Q: What does RPBE give for Zn diffusion along the Σ9 (114)[1-10] symmetric tilt grain boundary in bcc Mo (remark: the same calculation in r2SCAN missed its lab check)?
A: The relative energy of substitutional Zn, referenced to the most stable Zn state there is 0.00 eV, the energy difference between the substitutional Zn–vacancy pair on Mo sites and the most stable state of Zn there is 1.44 eV and the relative stability of the Zn interstitial/interstitialcy (energy above the lowest-energy Zn state there) is 0.98 eV.